Simulation summary

crystal, space group, method, remark, E_form [eV per atom]
Ta2WMoP4, Amm2, DFT (PBEsol), -, -0.83
Sc2VZn, P4/mmm, RPA@r2SCAN, not the ground state; doubtful, -0.03